triclinic ordered Ba₂HgAs₀.₅P₁.₅ [P1, No. 1] (P1 ordered phase, 38% dissimilar pairs) was studied in r2SCAN, where its energy relative to the Cm order with 44% unlike pairs equals 2.669 meV/atom.
Within r2SCAN0, triclinic Cu₂HgSnS₂Se₂ [P1, No. 1] (remark: doubtful: it includes the strain energy of another functional's geometry) is found to have an energy relative to the Fmm2 order of 15.12 meV/atom.
tetragonal MgCu₂TiTe₄ [I4̄2m, No. 121] was studied in WC, where its energy of formation equals -0.2 eV/atom.
trigonal Zn₂Pb₃SnS₆ [P3m1, No. 156] was studied in HSE06 (remark: doubtful: it relaxed to a cell whose proportions differ from the given one's by over 8%), where its theoretical smallest direct gap equals 0.786 eV.
tetragonal Ba₂NiPtRu₂Ge₄ [P4̄m2, No. 115] (biaxial ε_∥ = +2.25%, (001) plane) was studied in HSE06, where its density of states within about 0.2 eV of the Fermi level equals 0.240 states/eV per atom.
Within rev-vdW-DF2, hexagonal PtMo₂Se₂Te₄ [P6̄m2, No. 187] (biaxial ε_∥ = -2%, (0001) plane) is found to have a volume of 24 Å³/atom.
Within PBEsol, trigonal BaAlGeH [P3m1, No. 156] (+1.5% axial strain in the [0001] direction) is found to have a mean transverse strain of -0.236 %.
Within MACE-MPA-0+D3(BJ) (machine-learned potential), rhombohedral CaAl₂ZrO₆ [R3, No. 146] (remark: without LO-TO splitting) is found to have a top optical phonon of 746 cm-1.